Computed values

transition-state theory on optB88-vdW//r2SCAN+rVV10 predicts that tris(dimethylamino)silane adsorbed on a full inhibitor layer of (dimethylamino)trimethylsilane (bound by SiMe3(NMe2) + H* → SiC3H9* + C2H7N; 0.7 per nm²) on model SiOCH: methylated a-SiO₂, 2.8 Si-CH₃ nm⁻², 1.4 OH nm⁻² (1.45 nm² slab cell, gas phase at 10 Pa) (remark: not checked against measurements; one patch of a glass that a learned potential made; the slab may have a lower form; with estimated vibrations) has a log10 of the equilibrium fractional coverage by the intact molecule, ignoring reactions (250 °C) of -5.2.
transition-state theory on rev-vdW-DF2//r2SCAN+rVV10 predicts that the reaction Ru(tmm)(CO)3 → Ru(tmm)(CO)2* + CO* (Ru(tmm)(CO)3 = tricarbonyl(trimethylenemethane)ruthenium) at a full inhibitor layer of butyltrihydroxysilane (bound by Si(nBu)(OH)3 → SiC4H11O3* + ½ H2; 5.1 per nm²) on bare Ru(0001) slab (1.57 nm² slab cell, gas phase at 10 Pa) (remark: not checked against measurements; a structure isn't fully relaxed; from a constrained structure, not a true saddle; the final products' energy is unknown; the inhibitors move aside, over an unknown barrier; with estimated vibrations) has a log10 of the net rate per site in s⁻¹, ignoring competing reactions (150 °C) of -67.9, a log10 of the net rate per site in s⁻¹, ignoring competing reactions (250 °C) of -55.2 and a log10 of the net rate per site in s⁻¹, ignoring competing reactions (350 °C) of -46.5.
transition-state theory on optB88-vdW//r2SCAN+rVV10 predicts that H2O adsorbed on a full inhibitor layer of butyltrihydroxysilane (bound by Si(nBu)(OH)3 + OH* → SiC4H11O3* + H2O; 4.2 per nm²) on amorphous HfO₂ film surface with an areal OH density of 6.7/nm² (slab cell with a surface area of 1.19 nm²) (remark: r2SCAN+rVV10 missed its lab check on layers' densities and losses; one patch of a glass that a learned potential made; the reference surface relaxed to a lower form) has a Arrhenius activation energy of molecular desorption (250 °C) of 0.79 eV, a log10 of the rate constant of molecular desorption in s⁻¹ (150 °C) of 7.0, a log10 of the rate constant of molecular desorption in s⁻¹ (250 °C) of 8.8, a log10 of the rate constant of molecular desorption in s⁻¹ (350 °C) of 10.0 and a log10 of the rate constant of molecular desorption in s⁻¹ (450 °C) of 10.9.
optB88-vdW//r2SCAN+rVV10 predicts that MoOF4 adsorbed on a full inhibitor layer of butanethiol (bound by BuSH → C4H9S* + ½ H2; 6.1 per nm²), less one molecule per cell, on bare W(110) slab (slab cell with a surface area of 1.48 nm²) (remark: not checked against measurements; it binds more strongly between the inhibitors; the adsorbed precursor is ionized, so this holds only at about one per cell; the reference layer relaxed to a lower form) has a molecular adsorption energy (negative if bound) of -1.67 eV.
r2SCAN+rVV10 predicts that the reaction Mo(MeCp)(CO)2(NO) → O* + C8H7MoNO2* (Mo(MeCp)(CO)2(NO) = dicarbonyl(methylcyclopentadienyl)(nitrosyl)molybdenum) at a full inhibitor layer of aniline (bound by aniline → C6H6N* + ½ H2; 4.5 per nm²), less one molecule per cell, on bare TiN(100) (1.78 nm² cell) (remark: not checked against measurements; the top may be a constrained point on the way into the layer) has a transition-state energy (relative to the separated reactants) of -0.19 eV and a shift of the transition-state energy by the inhibitor (inhibited less uninhibited surface, each at its best site) of 2.32 eV.
rev-vdW-DF2//r2SCAN+rVV10 predicts that the reaction Ru(tmm)(CO)3 → Ru(tmm)(CO)2* + CO (Ru(tmm)(CO)3 = tricarbonyl(trimethylenemethane)ruthenium) at a full inhibitor layer of pyridine (bound by pyridine → pyridine*; 1.9 per nm²) on Ru(0001) surface covered by disordered RuO₂ with 3.8 OH/nm² (Ru native-oxide model) (slab cell with a surface area of 1.57 nm²) (remark: not checked against measurements; from a constrained structure, not a true saddle; its electronic state is in doubt; one patch of a glass that a learned potential made; the reference layer relaxed to a lower form; the true top may be higher) has a transition-state energy (relative to the separated reactants) of 0.78 eV, an activation barrier (from the adsorbed state) of 1.69 eV and a shift of the transition-state energy by the inhibitor (inhibited less uninhibited surface, each at its best site) of 0.19 eV.
transition-state theory on r2SCAN+rVV10 gives the reaction Ru(acac)2(CO)2 → Ru(acac)(CO)2* + acac* (Ru(acac)2(CO)2 = bis(acetylacetonato)dicarbonylruthenium) on bare Mo(110) slab (1.54 nm² slab cell, gas phase at 10 Pa) (remark: this method missed its lab check on sticking probabilities; a higher saddle may lie on the way; a lower path may exist; a structure isn't fully relaxed; an unconfirmed saddle; the saddle may be that of another motion; with estimated vibrations) a log10 of the reverse rate constant in s⁻¹ (250 °C) of 4.2 and a log10 of the reaction probability per collision (250 °C) of 0.0.
r2SCAN+rVV10 predicts that the reaction MoCl5 → MoCl4* + Cl* at a full inhibitor layer of FC6H4NH2 (bound by FC6H4NH2 + OH* → C6H5NF* + H2O; 3.6 per nm²), less one molecule per cell, on amorphous Al₂O₃ film surface with an areal OH density of 7.2/nm² (slab cell with a surface area of 1.11 nm²) (remark: not checked against measurements; in the adsorbed product the ligand only bridges to the surface; one patch of a glass that a learned potential made; the slab has a lower form) has a reaction energy (from the separated reactants to the adsorbed products) of -1.74 eV.
transition-state theory on r2SCAN+rVV10 gives the reaction O-H* + Ru(EtCp)(NC4H4) → O-Ru(EtCp)* + pyrrole (Ru(EtCp)(NC4H4) = (ethylcyclopentadienyl)(pyrrolyl)ruthenium) on amorphous TiO₂ film surface with an areal OH density of 4.1/nm² (1.46 nm² slab cell, gas phase at 10 Pa) (remark: this method missed its lab check on sticking probabilities; one patch of a glass that a learned potential made) a log10 of the net rate per site in s⁻¹, ignoring competing reactions (150 °C) of 1.2.
transition-state theory on optB88-vdW//r2SCAN+rVV10 gives the reaction [C4H11O3Si]H* + HfCp(NMe2)3 → [C4H11O3Si]Hf(C5H5)(NMe2)2* + HNMe2 (HfCp(NMe2)3 = (cyclopentadienyl)tris(dimethylamido)hafnium) at a full inhibitor layer of butyltrihydroxysilane (bound by Si(nBu)(OH)3 → SiC4H11O3* + ½ H2; 5.4 per nm²), less one molecule per cell, on bare Cu(111) (1.48 nm² cell, gas at 10 Pa) (remark: not checked against measurements; from a constrained structure, not a true saddle; the final products' energy is unknown; the reference layer relaxed to a lower form; with estimated vibrations) a log10 of the net rate per site in s⁻¹, ignoring competing reactions (150 °C) of -23.9, a log10 of the net rate per site in s⁻¹, ignoring competing reactions (250 °C) of -19.9 and a log10 of the net rate per site in s⁻¹, ignoring competing reactions (350 °C) of -17.1.